Computed values

compound  symmetry  case  functional  remark  result
CrSi4P4  P1  Pb substituting for P (site 1 of 4), 1 in 16  PBEsol+DMFT  -  maximum dynamically screened moment of a d shell in the paramagnetic state 2.514 Bohr magnetons; highest instantaneous on-site magnetic moment of the d electrons 2.912 Bohr magnetons
SrPbSe2  P4/mmm  (110) surface, 9.2 Å film  r2SCAN meta-GGA  -  ionization potential 4.40 eV
Mo6Ta2Ti (11-20) surface  No. 162  d_slab = 7.7 Å  HSE06 hybrid DFT  doubtful: it includes the strain energy of another functional's geometry  surface energy 3.21 J/m^2
Al2Ga3As2P3  No. 22  -  GGA-PBEsol  -  cell volume per atom 21.2 Å³/atom
Nb4Ta4CN3  No. 156  neutral O_i, relative to the pure elements, supercell of 48 atoms  GGA-PBEsol  -  formation energy E_f -2.63 eV
Ta2MoO6  P42/mnm  (001) surface, 17.0 Å film  GGA-PBEsol  -  theoretical band gap Eg 0.00 eV
TaRu3Co2Al4  Amm2  (010) surface, 8.4 Å film  HSE06 hybrid DFT  -  net magnetic moment μ 0.20 μ_B/atom
Ga5Ru6Ta (010) surface  No. 65  d_slab = 19.2 Å  rMS-RPBEl  -  work function φ 4.51 eV
Cu4Pt3 (100) surface  No. 139  d_slab = 6.8 Å  HISS  -  work function φ 4.62 eV
half-Heusler RhScTe  -  Pt_Rh, substitution level 1/8  r2SCAN meta-GGA  -  substitution energy 0.85 eV
Ni6ZrSb  No. 123  -  GGA-PBEsol  -  cell volume per atom 12.5 Å³/atom
IrCr (101) surface  No. 123  d_slab = 8.6 Å  GGA-PBEsol  -  density of electronic states g(E) within roughly 0.2 eV on either side of the Fermi level 1.042 states/eV per atom
tetragonal TlS  I4/mcm  (101) surface, 10.2 Å film  DFT-LDA  -  ionization potential 5.14 eV
Ni7Pt3 (110) surface  No. 25  d_slab = 4.2 Å  GGA-PBEsol  -  net magnetic moment μ 0.67 μ_B/atom
AlHf2B6 (10-10) surface  No. 191  d_slab = 13.9 Å  r2SCAN+SOC  -  work function φ 4.33 eV
CoW  No. 194  Ir_Co, substitution level 1/18  rev-vdW-DF2  doubtful: it includes the strain energy of another functional's geometry  substitution energy 0.03 eV
In8N3P2As3  No. 6  neutral V_N (site 2 of 3), cell size N_atoms = 32  SG4  -  theoretical gap between the highest occupied and lowest unoccupied levels 0.000 eV
Hg4BeMgS6  No. 8  -  r2SCAN meta-GGA  -  mean interatomic distance between magnesium and its 4 nearest neighbouring atoms 2.426 Å; mean interatomic distance between beryllium and its 4 nearest neighbouring atoms 2.138 Å
AlB2-type BaGa2  P6/mmm  (11-20) surface, 8.7 Å film  vdW-DF-cx  doubtful: it includes the strain energy of another functional's geometry  surface energy 0.98 J/m^2
InCdRbCl6  No. 149  neutral H_i, relative to the pure elements, supercell of 27 atoms  r2SCAN+D4  doubtful: it includes the strain energy of another functional's geometry  formation energy E_f 1.92 eV
Ni5Cu7  P3m1  -  SevenNet-0 (machine-learned potential)  -  compression modulus 151 GPa
PtLa2As2 (10-10) surface  No. 194  d_slab = 11.3 Å  GGA-PBEsol  -  work function φ 3.11 eV
Ge2ZrF8  No. 12  freestanding sheet, 3-layer  HSE06 hybrid DFT  -  ionization potential 7.81 eV
Y2Sc4Ge3O2  I4/mmm  -  GGA-PBEsol  -  density of electronic states g(E) within roughly 0.4 eV on either side of the Fermi level 0.505 states/eV per atom